compound; case; theory; remark; Zn 2p3/2 XPS peak position on a binding-energy scale zeroed at the adsorbate-free surface's vacuum level and calibrated with one measured line [eV]
clean amorphous InGaZnO4 surface; Zn atom (bonded to 2 Cl, and to 2 O of the surface) of intact adsorbed ZnCl2, coverage 0.86 × 10¹⁴ cm⁻²; HSE06 ΔSCF on r²SCAN+rVV10 geometries; "its lab check passed, but had no case like this; one small patch, and a learned potential made the glass; its calibration, in a metal, may not carry over"; 1028.52